{"compound": "Pt3PdCo2Si6", "space_group": "#25", "method": "PBEsol", "bulk modulus [GPa]": 201}
{"compound": "CsP2H3O6", "space_group": "P-1", "system": "neutral O vacancy (site 3 of 6), 24-atom cell, from the pure elements", "method": "r2SCAN", "formation energy [eV]": 4.31}
{"compound": "monoclinic Ba2BiSbO6", "system": "substitutional hafnium on the bismuth site (Hf_{Bi}), 1 in 4", "method": "HSE06", "computed widest gap near the Fermi level [eV]": 2.664, "computed gap between filled and empty levels [eV]": 0.000}
{"compound": "TlCuPSe3", "space_group": "#14", "system": "substitutional indium on the thallium site (In_{Tl}), 1 in 8", "method": "r2SCAN", "lattice constant a [Å]": 7.515, "lattice constant b [Å]": 9.393, "lattice constant c [Å]": 11.40, "mean distance from the doped site to its nearest neighbour [Å]": 2.932, "change in volume per atom [%]": -0.221}
{"compound": "Li2AgAsS4", "space_group": "I-42m", "system": "(100) surface, 13.9 Å film", "method": "HSE06", "mean distance to the nearest neighbour [Å]": 2.252, "distance between the film's outermost nuclei [Å]": 13.99, "shortest distance between two atoms [Å]": 2.122}
{"compound": "PbMn2O6", "space_group": "P-31m", "method": "HSE06", "remark": "not the ground state; doubtful", "computed band gap [eV]": 1.72}
{"compound": "Ag4InBi", "space_group": "F-43m", "system": "Sn substituting for In, 1 in 4", "method": "mBEEF", "remark": "doubtful", "substitution energy [eV]": -0.03}
{"compound": "Ba5Pb3O8", "space_group": "#107", "method": "HSE06+D3", "remark": "doubtful: the cell and its end members may not have kept one structure", "energy of mixing from PbO and BaO in the P4/nmm structure [meV/atom]": -7.207}